Computed values

Within r²SCAN, Hf10VSnSb4 (I422, no. 97) is found to have a DOS(EF) (with SOC) of 0.65 per eV per atom.

Mg12In3Sn (P4/mmm, no. 123) was studied in r²SCAN, where its theoretical band-gap energy (incl. SOC) equals 0.00 eV.

ZrCuGa5 (P4/mmm) was studied in r²SCAN, where its atomic volume equals 16.7 Å^3/atom.

Within r²SCAN+U, Fr2AgCoF6 (Immm, no. 71) is found to have an atomic volume of 17.7 Å^3/atom.

Within r²SCAN+U, Bi2Cu(SeO3)4 (P21/c, no. 14) is found to have an average volume of bismuth atoms by Bader partitioning of 17.2 Å3, an average volume of copper atoms by Bader partitioning of 13.1 Å3, an average volume of selenium atoms by Bader partitioning of 17.9 Å3 and an average volume of oxygen atoms by Bader partitioning of 14.5 Å3.

Within r²SCAN, K2TlNbO4 (Fmm2) is found to have an electron density-of-states effective mass of 2.8 m_e, an effective density of states at the conduction band edge at room temperature of 1.2e+20 cm^-3, an energy of the next conduction band above the lowest one of 1.01 eV, an effective hole mass of 2.1 m_e, a density of states effective mass of holes of 2.2 m_e and an effective DOS Nv (T = 300 K) of 7.9e+19 cm^-3.

Recoil-free γ-ray resonance absorption by neptunium-237 in NpOI (P4/nmm, no. 129) was studied in r²SCAN+rVV10, where its Np isomer shift δ (vs. NpAl2) equals 26 mm/s.

Within r²SCAN+rVV10, Cs3Np2OCl10 (I4/mmm, no. 139) is found to have an energy above the convex hull of 33 meV atom⁻¹, a cohesive energy (E_coh) of 4.13 eV atom⁻¹, a crystal density of 3.90 g/cm^3 and a formation energy per atom including spin-orbit coupling of -2.380 eV atom⁻¹.

Nb4Cr2Ge3C3 (C2/c, no. 15) was studied in r²SCAN, where its magnetization M equals 0.00 μ_B/atom.

Within HSE06, RbLaZnBr6 (P-31c, no. 163) is found to have a theoretical electronic band gap of 4.75 eV.

CaBeZr2N4 (Cmcm) was studied in r²SCAN, where its energy above the convex hull equals 0.0 meV atom⁻¹, its cohesive energy (E_coh) equals 6.26 eV atom⁻¹ and its crystal density equals 5.06 g/cm^3.

Within r²SCAN, La2Ni5Si4 (Fmmm, no. 69) is found to have a maximum ρλ over the transport axes of 15.6 ×10⁻¹⁶ Ω m².

Na3Ce2AcTe6 (C2/m, no. 12) was studied in HSE06, where its theoretical electronic band gap equals 2.14 eV.

AgAuTa2S4 (P-3m1, no. 164) was studied in r²SCAN, where its per-atom electron population of the occupied Ag(4d) states equals 9.8, its centre of gravity of the occupied Ag 4d states with respect to the Fermi energy equals -5.00 eV, its per-atom electron population of the occupied Au(5d) states equals 9.6, its centre of gravity of the occupied Au 5d states with respect to the Fermi energy equals -4.19 eV, its per-atom electron population of the occupied Ta(5d) states equals 4.0 and its centre of gravity of the occupied Ta 5d states with respect to the Fermi energy equals -3.52 eV.

Within r²SCAN+U+rVV10, Rb4CoBr6 (Cc) is found to have a mean Bader charge on rubidium atoms of 0.85 e, a mean Bader charge on cobalt atoms of 1.07 e and a mean Bader charge on bromine atoms of -0.74 e.

Within r²SCAN, LaTi2Al20 (Fd-3m, no. 227) is found to have a R at λ = 450 nm of 66 %, a R at λ = 550 nm of 71 %, a R at λ = 633 nm of 73 % and a R at λ = 650 nm of 74 %.